DFT results

Compound	Space group	Case	experiment	Method	Remark	Result
cubic aluminium arsenide	-	-	band gap = 2.16 eV (cubic, indirect)	PBE	-	computed band gap 1.50 eV
Li2O	Fm-3m	(110) surface, 4.9 Å film	-	PBEsol	doubtful: it includes the strain energy of another functional's geometry	E_surf 1.04 J/m2
FePd	R-3m	(11-20) surface, 8.0 Å film	-	PBEsol	-	E_surf 2.03 J/m2
Ti2RbCP	P4mm	-	-	PET-OMat-S (machine-learned potential)	-	cell volume per atom 23.7 Å^3/atom
HfZrTi2Ge2Si6	C2	-	-	r2SCAN	-	cell volume per atom 15.6 Å^3/atom
lead ferrotantalate	Fm-3m	neutral Fe_Ta center, supercell of 40 atoms	-	r2SCAN	not the ground state	computed largest energy gap near the Fermi level 0.287 eV; computed E_LUMO − E_HOMO 0.287 eV
ScY2NaS4	C2/m	(010)-oriented surface, film thickness 9.7 Å	-	r2SCAN	doubtful: it includes the strain energy of another functional's geometry	E_surf 1.07 J/m2
Al2Sc2Bi3LaO12	P-4	-	-	SevenNet-0 (machine-learned potential)	-	E_form -2.50 eV per atom
AlIn6As7	P1	Ti_In center (site 2 of 6), 1/12 substitution	-	r2SCAN	-	cell parameter a 4.261 Å; b lattice parameter 9.532 Å; c-axis length 10.45 Å; mean dopant–neighbour distance over the 4 closest atoms 2.524 Å; ΔV/V (per-atom volumes) -0.692 %
ZnCdSe2	P3m1	(11-20)-oriented surface, film thickness 6.1 Å	-	PBE	doubtful: it includes the strain energy of another functional's geometry	E_surf 0.27 J/m2
Al4SiO8	C2/m	(001)-oriented surface, film thickness 7.4 Å	-	PBE	-	E_surf 1.49 J/m2
AgCaAs	P63/mmc	(11-20)-oriented surface, film thickness 6.6 Å	-	PBE+D3(BJ)	doubtful: it includes the strain energy of another functional's geometry	E_surf 1.24 J/m2